[HSE06] CsF6Pt (11-20) in #166, film thickness 8.0 Å (remark: doubtful: it includes the strain energy of another functional's geometry): surface energy = 0.02 J/m^2
[BEEF-vdW] CrNbCN in P4/mmm: N(E) within ~0.4 eV of EF = 0.379 states/eV per atom, largest single-site spin moment (m_max) = 2.532 μB
[PBEsol] NbO5V in #62, zirconium substitutional on vanadium (Zr_V), 1/4 substitution: substitution energy E_sub = 0.62 eV
[MACE-MPA-0 (machine-learned potential)] CuNiSiZn2 in #10: E_form = -0.16 eV/atom
[PET-MAD-S 1.6 (machine-learned potential)] H2PdZr2 (100) in #139, film thickness 9.5 Å: surface energy = 1.77 J/m^2
[MACE-MPA-0 (machine-learned potential)] NiPTi2 in #11: Hill-averaged shear modulus GH = 67.11 GPa, E_Hill = 175.9 GPa, ν_VRH = 0.311, longitudinal sound speed in the polycrystalline material = 6.618 km/s, polycrystalline shear wave velocity = 3.468 km/s, Debye temperature ΘD from the average sound velocity = 481.6 K
[PBEsol] La2PdPtGe2N2 in P-4m2: N(E) within ~0.4 eV of EF = 0.368 states/eV per atom, LaPdGeN–LaPtGeN mixing energy (P4/nmm endmembers as reference) = -3.937 meV per atom
[HSE06] BaPdAs, (11-20) film, about 9 Å thick, with Pt for the outermost Pd: N(E) within ~0.2 eV of EF = 0.624 states/eV per atom